{"compound": "the gas-phase protolysis Ni(NH2)Cl + NH3 → Ni(NH2)2 + HCl", "method": "CCSD(T)//ωB97X-D3(BJ)", "remark": "the same calculation in ωB97M-V missed its lab check on transition metals' reaction enthalpies; a large T1 diagnostic", "reaction enthalpy at 298 K [kJ/mol]": 97.8}
{"compound": "gas-phase protolysis Pt(CH3)2Cp(OH) + H2O → Pt(CH3)Cp(OH)2 + CH4", "method": "ωB97M-V//ωB97X-D3(BJ)", "remark": "this method missed its lab check on transition metals' reaction enthalpies", "reaction enthalpy at 298 K [kJ/mol]": 33.3, "Gibbs energy of reaction at 100 °C and 1 bar [kJ/mol]": 40.8, "Gibbs energy of reaction at 200 °C and 1 bar [kJ/mol]": 42.6, "Gibbs energy of reaction at 300 °C and 1 bar [kJ/mol]": 44.5, "Gibbs energy of reaction at 400 °C and 1 bar [kJ/mol]": 46.5}
{"compound": "protolytic elimination of H2 from SiH(CH3)3 + CH3SH to form Si(CH3)3(SCH3) in the gas phase", "method": "PW6B95-D3(BJ)//ωB97X-D3(BJ)", "reaction enthalpy at 298 K [kJ/mol]": -53.9}
{"compound": "vapor-phase GeH2 insertion into a bond of Al(CH3)2Cl producing Al(GeH2Cl)(CH3)2", "method": "PBE0-D3(BJ)//ωB97X-D3(BJ)", "remark": "the bond is only partly broken in the product", "reaction enthalpy at 298 K [kJ/mol]": -124.6}
{"compound": "the gas-phase protolysis Ru(C2H5)Cp(CO)2 + HBr → Ru(C2H5)Br(CO)2 + CpH", "method": "PW6B95-D3(BJ)//ωB97X-D3(BJ)", "remark": "the same calculation in ωB97M-V missed its lab check on transition metals' reaction enthalpies", "reaction enthalpy at 298 K [kJ/mol]": 79.8}
{"compound": "gas-phase abstraction Si(CH3)3(N(CH3)2) + F → Si(CH3)3(N(CH2)(CH3)) + HF", "method": "PBE0-D3(BJ)//ωB97X-D3(BJ)", "reaction enthalpy at 298 K [kJ/mol]": -184.3}
{"compound": "gas-phase reaction MoH2Cp2 + Si(NH2)4 → MoH(NHSi(NH2)3)Cp2 + H2", "system": "second reactant: a molecular model of an amino group; surface modeled: silicon nitride", "method": "PW6B95-D3(BJ)//ωB97X-D3(BJ)", "remark": "not checked against measurements", "reaction enthalpy at 298 K [kJ/mol]": 51.1}
{"compound": "reaction of NbBr5 with Si2Cl6 to form Nb(SiCl3)Br4 and SiBrCl3 in the gas phase", "method": "PBE0-D3(BJ)//ωB97X-D3(BJ)", "remark": "not checked against measurements; an atom bridges the metal and another atom in the product", "reaction enthalpy at 298 K [kJ/mol]": 13.7}
{"compound": "protolytic elimination of HBr from Sc(CH3O)Br2 + CH3OH to form Sc(CH3O)2Br in the gas phase", "method": "ωB97M-V//ωB97X-D3(BJ)", "remark": "this method missed its lab check on transition metals' reaction enthalpies", "reaction enthalpy at 298 K [kJ/mol]": 28.0, "Gibbs energy of reaction at 100 °C and 1 bar [kJ/mol]": 31.6, "Gibbs energy of reaction at 200 °C and 1 bar [kJ/mol]": 32.9, "Gibbs energy of reaction at 300 °C and 1 bar [kJ/mol]": 34.2, "Gibbs energy of reaction at 400 °C and 1 bar [kJ/mol]": 35.4}
{"compound": "vapor-phase GeH2 insertion into a bond of BBr3 producing BBr2GeH2Br", "method": "PBE0-D3(BJ)//ωB97X-D3(BJ)", "reaction enthalpy at 298 K [kJ/mol]": -181.4}
{"compound": "gas-phase protolysis TaH3Cp2 + CH3C(O)OH → TaH3(CH3C(O)O)Cp + CpH", "method": "PBE0-D3(BJ)//ωB97X-D3(BJ)", "remark": "the same calculation in ωB97M-V missed its lab check on transition metals' reaction enthalpies", "reaction enthalpy at 298 K [kJ/mol]": 80.9}
{"compound": "the gas-phase ligand exchange PtF6 + SiH(CH3)3 → PtHF5 + SiF(CH3)3", "method": "PW6B95-D3(BJ)//ωB97X-D3(BJ)", "remark": "not checked against measurements; a species has a lower, rearranged form; strong spin-orbit coupling is left out", "reaction enthalpy at 298 K [kJ/mol]": -255.0}
{"compound": "the gas-phase reaction Mo(MeCp)(CO)(NO) + Si(NH2)(OSiH3)3 → MoH(NHSi(OSiH3)3)(MeCp)(CO)(NO)", "system": "second reactant: a molecular model of an amino group on oxide; surface modeled: silicon oxynitride", "method": "ωB97M-V//ωB97X-D3(BJ)", "remark": "not checked against measurements; the path may end in a higher isomer of the product", "reaction enthalpy at 298 K [kJ/mol]": -92.9, "Gibbs energy of reaction at 100 °C and 1 bar [kJ/mol]": -8.9, "Gibbs energy of reaction at 200 °C and 1 bar [kJ/mol]": 14.2, "Gibbs energy of reaction at 300 °C and 1 bar [kJ/mol]": 37.1, "Gibbs energy of reaction at 400 °C and 1 bar [kJ/mol]": 60.0}
{"compound": "gas-phase oxidative addition of H2S to Rh(acac) giving RhH(acac)(SH)", "system": "acac: acetylacetonate", "method": "PW6B95-D3(BJ)//ωB97X-D3(BJ)", "remark": "the same calculation in ωB97M-V missed its lab check on transition metals' reaction enthalpies; a ground state's spin is unsure", "reaction enthalpy at 298 K [kJ/mol]": -145.1}
{"compound": "metathesis reaction YCl3 + Al(C2H5)3 → Y(C2H5)Cl2 + Al(C2H5)2Cl in the gas phase", "method": "CCSD(T)//ωB97X-D3(BJ)", "remark": "not checked against measurements", "reaction enthalpy at 298 K [kJ/mol]": 46.8}
{"compound": "gas-phase reaction Hf(MeCp)2(CH3)2 + Si(OH)(NH2)3 → Hf(OSi(NH2)3)(MeCp)2(CH3) + CH4", "system": "second reactant: a molecular model of a silanol on nitride; surface modeled: silicon nitride", "method": "ωB97M-V//ωB97X-D3(BJ)", "remark": "not checked against measurements", "reaction enthalpy at 298 K [kJ/mol]": -197.8, "Gibbs energy of reaction at 100 °C and 1 bar [kJ/mol]": -178.9, "Gibbs energy of reaction at 200 °C and 1 bar [kJ/mol]": -172.3, "Gibbs energy of reaction at 300 °C and 1 bar [kJ/mol]": -165.3, "Gibbs energy of reaction at 400 °C and 1 bar [kJ/mol]": -158.1}
{"compound": "gas-phase ligand exchange Hf(N(CH3)2)3Cp + AlH3 → HfH(N(CH3)2)2Cp + AlH2(N(CH3)2)", "method": "r²SCAN-D4//ωB97X-D3(BJ)", "remark": "not checked against measurements", "reaction enthalpy at 298 K [kJ/mol]": -14.4}
{"compound": "gas-phase oxidative addition TaHCp2 + HCl → TaH2Cp2Cl", "method": "PBE0-D3(BJ)//ωB97X-D3(BJ)", "remark": "the same calculation in ωB97M-V missed its lab check on transition metals' reaction enthalpies; strong spin-orbit coupling is left out; the path may end in a higher isomer of the product", "reaction enthalpy at 298 K [kJ/mol]": -190.0}
{"compound": "ligand exchange Rh(acac)(COD) + SiCl4 → Rh(COD)Cl + SiCl3OC(CH3)(CHC(CH3)(O)) in the gas phase", "system": "acac: acetylacetonate, cod: 1,5-cyclooctadiene", "method": "r²SCAN-D4//ωB97X-D3(BJ)", "remark": "not checked against measurements", "reaction enthalpy at 298 K [kJ/mol]": 75.6}
{"compound": "metathesis reaction TaH3I2 + SiH4 → TaH4I + SiH3I in the gas phase", "method": "PBE0-D3(BJ)//ωB97X-D3(BJ)", "remark": "not checked against measurements", "reaction enthalpy at 298 K [kJ/mol]": 116.9}
{"compound": "bimolecular gas-phase abstraction step GeH3 + PtCl2(CO)2 → GeH3Cl + PtCl(CO)2", "method": "PBE0-D3(BJ)//ωB97X-D3(BJ)", "remark": "the same calculation in ωB97M-V missed its lab check on transition metals' reaction enthalpies; strong spin-orbit coupling is left out", "reaction enthalpy at 298 K [kJ/mol]": -84.8}
{"compound": "MoOCl3(g) + (CH3)3CNH2(g) → MoO((CH3)3CNH)Cl2(g) + HCl(g)", "method": "r²SCAN-D4//ωB97X-D3(BJ)", "remark": "the same calculation in ωB97M-V missed its lab check on transition metals' reaction enthalpies", "reaction enthalpy at 298 K [kJ/mol]": 6.6}
{"compound": "metathesis reaction Si(CH2CH3)2(CH3)2 + Zn(C2H5)2 → Si(CH2CH3)3(CH3) + Zn(C2H5)(CH3) in the gas phase", "method": "PBE0-D3(BJ)//ωB97X-D3(BJ)", "remark": "not checked against measurements", "reaction enthalpy at 298 K [kJ/mol]": -9.1}
{"compound": "gas-phase MeCp protonolysis Rh(MeCp)(1,3-cyclohexadiene) + CH3CH2OH → Rh(CH3CH2O)(1,3-cyclohexadiene) + MeCpH", "system": "MeCpH: 1-methylcyclopentadiene, chd: 1,3-cyclohexadiene", "method": "PBE0-D3(BJ)//ωB97X-D3(BJ)", "remark": "the same calculation in ωB97M-V missed its lab check on transition metals' reaction enthalpies", "reaction enthalpy at 298 K [kJ/mol]": 169.6}